Computed values

* HfSnS₃Se [Cm]: HSE06+D3(BJ) enthalpy of formation -1.20 eV/atom
* In3AlAs4 [Pm]: PBEsol (remark: without LO-TO splitting) highest phonon wavenumber at q = 0 (without LO–TO splitting) 335 cm⁻¹
* LaPtGe3 [I4mm], +1.5% uniaxial strain along [001]: MACE-MPA-0 (machine-learned potential) strain energy 1.240 meV per atom, uniaxial stress σ (positive in tension) 1.292 GPa
* elemental rubidium (Rb) [Im3̄m]: r2SCAN unit-cell parameter a 5.740 Å, density 1.500 g cm⁻³, average nearest-neighbor distance 4.971 Å, shortest distance between rubidium and a neighbouring atom 4.971 Å; vs measured: a = 5.585 Å, density = 1.52 g/cm³ (bcc)
* calcium indium oxide (CaIn₂O₄) [Cmcm], (100) biaxial strain, ε = +1%: r2SCANh V/N 12.7 Å^3/atom
* MoIr₅ [Cmmm]: AM05 (remark: doubtful: it includes the strain energy of another functional's geometry) enthalpy of formation -0.20 eV/atom
* AgAuBr2Cl2 [P-1], -1.5% biaxial strain in the (001) plane: r2SCAN+D3(BJ) strain energy 0.756 meV per atom, average in-plane stress (tensile positive) -0.320 GPa
* Mn2N [P63/mmc], +3.6% biaxial strain in the (0001) plane: HSE06 density of states N(E) averaged over approximately EF ± 0.2 eV 0.473 states/eV per atom, strain energy 44.38 meV per atom, average in-plane stress (tensile positive) 20.96 GPa
* CaNiAuSi₂ [I4̄m2]: MS2 density of states N(E) averaged over approximately EF ± 0.2 eV 0.519 states/eV per atom
* NiCo [Pm-3m]: WC density of states N(E) averaged over approximately EF ± 0.2 eV 1.835 states/eV per atom, average band velocity magnitude at EF 2.171 10⁵ m/s, spin polarisation near the Fermi level -79.36 %, highest spin moment of any atom 1.745 μB; vs measured: NiCo (Fm-3m): ordered moment = 1.8 μB (for Co, neutron diffraction)
* Zr2Fe2Al [Immm]: HSE12 softest optical mode frequency at q = 0 (negative if unstable) 142.5 cm⁻¹
* Cd₂Hg₂SeTe₃ [Pmm2]: Stillinger-Weber (force field) Hill shear modulus 18.43 GPa, VRH Young's modulus 48.61 GPa, Voigt-Reuss-Hill Poisson ratio ν_VRH 0.319, polycrystalline longitudinal elastic wave velocity vl 3.146 km/s, vt (polycrystal) 1.623 km/s, θD from the mean sound velocity 169.9 K